DFT (r2SCAN) run on cubic MgAg₂Al (No. 225) finished: volume = 16.8 Å³/atom